DFT results

| crystal | space group | system | method | remark | result |
|---|---|---|---|---|---|
| CdZn3S2Se2 | P-4m2 | N substituting for S, 1 in 8 | r2SCAN meta-GGA | - | substitution energy E_sub 3.6 eV |
| FeSn2 | Fmmm | substitutional arsenic impurity at the iron site, 1 in 12 | r2SCAN+rVV10 | - | density of states within about 0.4 eV of the Fermi energy 0.486 states/eV per atom; spin polarization P close to the Fermi level -0.07 %; M_tot per cell 2.524 μ_B; largest local magnetic moment (spin contribution) 2.716 μ_B |
| Ta3B4 | Immm | substitutional bismuth impurity at the tantalum site (7-fold site), 1 in 15 | HSE06 hybrid DFT | doubtful: it includes the strain energy of another functional's geometry | substitution energy E_sub 8.1 eV |
| Ti5MoCu2 | I4/mmm | neutral titanium on the molybdenum site, 32-atom cell, from the pure elements | r2SCAN meta-GGA | - | defect formation energy 0.5 eV |
| NbRh8 | I4/mmm | - | DFT (PBEsol) | - | enthalpy of formation -0.2 eV atom⁻¹ |
| BaCu4As2 | R-3m | - | DFT (PBEsol) | - | density of states within about 0.4 eV of the Fermi energy 0.286 states/eV per atom |
| Be2SeTe | I-42d | (110) facet, 9.5 Å film | DFT (PBEsol) | - | electron affinity 3.9 eV |
| Fe4Co4PtNi | Amm2 | - | DFT (PBEsol) | - | magnetization M 1.7 μB per atom |
| PtNiAl3 | P3m1 | neutral vacancy on the aluminum sublattice (site 6 of 9), 45-atom cell, from the pure elements | PET-OMat-S (machine-learned potential) | - | defect formation energy 2.4 eV |
| ScAuGa | P63/mmc | - | HSE06 hybrid DFT | - | density of states within about 0.2 eV of the Fermi energy 0.365 states/eV per atom |
| TiNb5Mo6 | Immm | neutral vacancy on the niobium sublattice (site 3 of 3), 24-atom cell | HSEsol | - | density of states within about 0.4 eV of the Fermi energy 0.793 states/eV per atom |
| Zr2Pd3NiAl2 | P3m1 | neutral vacancy on the aluminum sublattice (next to 3 Ni and 3 Pd), 32-atom cell, from the pure elements | HSE06 hybrid DFT | doubtful: it includes the strain energy of another functional's geometry | defect formation energy 3.1 eV |